Computed values

Compound & System & Method & Remark & Zr 3d5/2 binding energy (referenced to the vacuum level of the adsorbate-free surface, calibrated to one measured line) [eV] \\
\hline
bare monoclinic-phase ZrO$_{2}$ ($\bar{1}$11) substrate & surface Zr atom (bonded to 6 O, and to C of the adsorbate; 1.3 Å below the adsorbate-free surface's top heavy atom; one of 3 alike) beside intact adsorbed MgCp2, surface coverage 0.75 nm⁻² & HSE06 ΔSCF on r2SCAN+rVV10 geometries & its lab check passed, but had no case like this; partly dissociated, with a bond stretched by over 18%; its calibration, in a metal, may not carry over; less sure for a transition metal in a compound & 186.77 \\